DFT results

formula & space group & method & formation energy from the elements [eV atom⁻¹] \\
\hline
La$_{3}$YSc$_{2}$O$_{9}$ & No. 156 & r2SCAN meta-GGA & -3.68 \\
CsInBiH & No. 156 & rev-vdW-DF2 & -0.27 \\
BaCuAlH$_{6}$ & No. 216 & PET-MAD-S 1.6 (machine-learned potential) & -0.17 \\
TiTaRuCo$_{3}$ & No. 160 & DFT (PBEsol) & -0.26 \\